Computed values

formula & space group & theory & E$_{form}$ [eV per atom] \\
\hline
Mg$_3$RuC$_4$ & Immm & r²SCAN+D3(BJ) & 0.09 \\